r2SCAN meta-GGA run on shortite Na2Ca2C3O9 (remark: signs depend on the cell's orientation) finished: piezoelectric stress coefficient (e15) = 0.09 C/m², piezoelectric stress coefficient (e24) = 0.10 C/m², piezoelectric stress coefficient (e31) = 0.10 C/m², piezoelectric stress coefficient (e32) = 0.14 C/m², piezoelectric stress coefficient (e33) = -0.10 C/m²
r²SCAN+rVV10 and r²SCAN run on SnAuAgBaSe4 (No. 5) (remark: signs depend on the cell's orientation) finished: piezoelectric stress coefficient (e34) = 0.09 C/m², piezoelectric stress coefficient (e36) = 0.09 C/m²
r2SCAN meta-GGA run on α-Pb3V2O8 (C2) (remark: signs depend on the cell's orientation) finished: piezoelectric stress coefficient (e34) = -0.60 C/m², piezoelectric stress coefficient (e36) = 0.51 C/m²
r²SCAN+rVV10 and r²SCAN run on K2HgSnSe4 (I-42m) (remark: signs depend on the cell's orientation) finished: piezoelectric stress coefficient (e14) = 0.14 C/m², piezoelectric stress coefficient (e36) = 0.07 C/m²
r²SCAN+rVV10 and r²SCAN run on Sr2ScGaSe5 (Cmc21) (remark: signs depend on the cell's orientation) finished: piezoelectric stress coefficient (e15) = 0.13 C/m², piezoelectric stress coefficient (e24) = -0.03 C/m², piezoelectric stress coefficient (e31) = 0.11 C/m², piezoelectric stress coefficient (e32) = 0.29 C/m², piezoelectric stress coefficient (e33) = 0.00 C/m²
r²SCAN+U and HSE06 run on MnCsP4O12 (No. 4) (remark: signs depend on the cell's orientation) finished: piezoelectric stress coefficient (e14) = -0.13 C/m², piezoelectric stress coefficient (e16) = -0.06 C/m², piezoelectric stress coefficient (e21) = -0.03 C/m², piezoelectric stress coefficient (e22) = -0.18 C/m², piezoelectric stress coefficient (e23) = -0.08 C/m², piezoelectric stress coefficient (e25) = -0.03 C/m²
PBEsol+U run on Sc2CrVO6 (R3) (remark: signs depend on the cell's orientation) finished: piezoelectric stress coefficient (e11) = -0.15 C/m², piezoelectric stress coefficient (e14) = -0.25 C/m², piezoelectric stress coefficient (e15) = -0.95 C/m², piezoelectric stress coefficient (e22) = -0.52 C/m², piezoelectric stress coefficient (e31) = 0.05 C/m², piezoelectric stress coefficient (e33) = 1.05 C/m²
r2SCAN meta-GGA run on Sr2Cu2SeSF2 (P4mm) (remark: signs depend on the cell's orientation) finished: piezoelectric stress coefficient (e15) = 0.13 C/m², piezoelectric stress coefficient (e31) = 0.12 C/m², piezoelectric stress coefficient (e33) = 0.08 C/m²
r2SCAN meta-GGA run on rhombohedral tricalcium silicate (remark: signs depend on the cell's orientation) finished: piezoelectric stress coefficient (e15) = -0.07 C/m², piezoelectric stress coefficient (e22) = -0.07 C/m², piezoelectric stress coefficient (e31) = 0.34 C/m², piezoelectric stress coefficient (e33) = 0.33 C/m²
r²SCAN and PBEsol+U run on VTiCrSe4 (No. 8) (remark: signs depend on the cell's orientation) finished: piezoelectric stress coefficient (e11) = 0.06 C/m², piezoelectric stress coefficient (e12) = 0.18 C/m², piezoelectric stress coefficient (e13) = 0.28 C/m², piezoelectric stress coefficient (e15) = -0.07 C/m², piezoelectric stress coefficient (e24) = 0.14 C/m², piezoelectric stress coefficient (e26) = 0.07 C/m²
r2SCAN meta-GGA run on Ag2ZnSiO4 (Pc) (remark: signs depend on the cell's orientation) finished: piezoelectric stress coefficient (e11) = 0.56 C/m², piezoelectric stress coefficient (e12) = -0.28 C/m², piezoelectric stress coefficient (e13) = -0.39 C/m², piezoelectric stress coefficient (e15) = -0.15 C/m², piezoelectric stress coefficient (e24) = 0.10 C/m², piezoelectric stress coefficient (e26) = -0.15 C/m²
r2SCAN meta-GGA run on Mg2MoO7Se (No. 4) (remark: signs depend on the cell's orientation) finished: piezoelectric stress coefficient (e34) = 0.05 C/m², piezoelectric stress coefficient (e36) = -0.09 C/m²
r2SCAN meta-GGA run on AlAg2AsS4 (No. 1) (remark: signs depend on the cell's orientation) finished: piezoelectric stress coefficient (e31) = -0.20 C/m², piezoelectric stress coefficient (e32) = -0.10 C/m², piezoelectric stress coefficient (e33) = -0.28 C/m², piezoelectric stress coefficient (e34) = 0.06 C/m², piezoelectric stress coefficient (e35) = 0.17 C/m², piezoelectric stress coefficient (e36) = -0.04 C/m²
r²SCAN+U and HSE06 run on FeMg2TeO6 (No. 1) (remark: signs depend on the cell's orientation) finished: piezoelectric stress coefficient (e31) = -0.22 C/m², piezoelectric stress coefficient (e32) = -0.02 C/m², piezoelectric stress coefficient (e33) = -0.03 C/m², piezoelectric stress coefficient (e34) = -0.10 C/m², piezoelectric stress coefficient (e35) = -0.08 C/m², piezoelectric stress coefficient (e36) = 0.10 C/m²
r²SCAN+rVV10 and r²SCAN run on Sn4TeS3 (Pm) (remark: signs depend on the cell's orientation) finished: piezoelectric stress coefficient (e31) = 0.00 C/m², piezoelectric stress coefficient (e32) = 0.00 C/m², piezoelectric stress coefficient (e33) = -0.79 C/m², piezoelectric stress coefficient (e35) = 0.26 C/m²
r2SCAN meta-GGA run on Pd4Ti3Sb4 (No. 121) (remark: signs depend on the cell's orientation) finished: piezoelectric stress coefficient (e14) = -0.16 C/m², piezoelectric stress coefficient (e36) = -0.16 C/m²
r²SCAN and HSE06 run on Cr4GaCuS8 (No. 216) (remark: signs depend on the cell's orientation) finished: piezoelectric stress coefficient (e14) = -0.04 C/m²
r²SCAN+rVV10 and r²SCAN run on gallium sesquisulfide (No. 109) (remark: signs depend on the cell's orientation) finished: piezoelectric stress coefficient (e15) = -0.09 C/m², piezoelectric stress coefficient (e31) = -0.13 C/m², piezoelectric stress coefficient (e33) = 0.05 C/m²
r2SCAN meta-GGA run on Zn7CdSe8 (No. 216) (remark: signs depend on the cell's orientation) finished: piezoelectric stress coefficient (e14) = -0.03 C/m²
r²SCAN+rVV10 and r²SCAN run on BaTeS2 (No. 44) (remark: signs depend on the cell's orientation) finished: piezoelectric stress coefficient (e15) = -0.01 C/m², piezoelectric stress coefficient (e24) = 0.17 C/m², piezoelectric stress coefficient (e31) = -0.29 C/m², piezoelectric stress coefficient (e32) = 0.61 C/m², piezoelectric stress coefficient (e33) = 0.22 C/m²
r2SCAN meta-GGA run on benitoite-type BaSi4O9 (remark: signs depend on the cell's orientation) finished: piezoelectric stress coefficient (e22) = 0.00 C/m²
r²SCAN+rVV10 and HSE06 run on C5H4MnN2O5 (No. 4) (remark: signs depend on the cell's orientation) finished: piezoelectric stress coefficient (e34) = -0.03 C/m², piezoelectric stress coefficient (e36) = 0.03 C/m²
r²SCAN+rVV10 and r²SCAN run on InTmBa2Se5 (No. 36) (remark: signs depend on the cell's orientation) finished: piezoelectric stress coefficient (e15) = 0.04 C/m², piezoelectric stress coefficient (e24) = 0.12 C/m², piezoelectric stress coefficient (e31) = 0.01 C/m², piezoelectric stress coefficient (e32) = 0.26 C/m², piezoelectric stress coefficient (e33) = 0.09 C/m²
r²SCAN+rVV10 and r²SCAN run on Sn3GeS4 (No. 6) (remark: signs depend on the cell's orientation) finished: piezoelectric stress coefficient (e11) = 0.27 C/m², piezoelectric stress coefficient (e12) = 0.12 C/m², piezoelectric stress coefficient (e13) = -0.05 C/m², piezoelectric stress coefficient (e15) = -0.08 C/m², piezoelectric stress coefficient (e24) = 0.00 C/m², piezoelectric stress coefficient (e26) = 0.32 C/m²